* monoclinic HgAgS (C2/m, No. 12): DFT-r2SCAN computed bandgap 1.32 eV
* TiTc2 (I4/mmm): DFT-r2SCAN computed bandgap 0.00 eV
* triclinic Zr15N16 (P-1, No. 2): DFT-HSE06 computed bandgap 0.00 eV
* monoclinic Ca2Sb2S5 (P21/c, No. 14): HSE06 with spin-orbit coupling computed bandgap 2.09 eV
* cubic TaAg3Te4 (P-43m, No. 215): an optimally tuned hybrid with spin-orbit coupling computed bandgap 2.13 eV
* triclinic ordered ZnZr0.125Ti0.875N2 (P1, No. 1): r2SCANh computed bandgap 3.43 eV
* cubic HfW2O8 (hafnium tungstate) (P213, No. 198): DD-r2SCANH with spin-orbit coupling computed bandgap 6.92 eV
* ThGeO4 (I41/amd): DFT-r2SCAN computed bandgap 4.63 eV
* zincblende magnesium selenide (F-43m, No. 216): DFT-HSE06 computed bandgap 3.62 eV; vs experiment: band gap 4.05 eV (zinc blende, 300 K)
* monoclinic Sr2P2Se6 (P21/c, No. 14): DFT-HSE06 computed bandgap 3.18 eV
* trigonal In2Sc4O9 (P-3c1, No. 165): DFT-HSE06 computed bandgap 5.40 eV
* orthorhombic NaSCN (sodium sulfocyanate) (Pnma, No. 62): DFT-HSE06 computed bandgap 5.30 eV
* Cs2CdSnTe4 (I-42m): DFT-HSE06 computed bandgap 1.60 eV
* ilmenite sodium metaantimonate: G0W0 with spin-orbit coupling computed bandgap 5.72 eV; vs experiment: band gap 3.6 eV (ilmenite)
* triclinic ordered Ag2BeSiTe3.875S0.125 (P1, No. 1): HSEsol computed bandgap 1.72 eV
* tetragonal Y4NS3 (I4/mmm, No. 139): DFT-r2SCAN computed bandgap 0.00 eV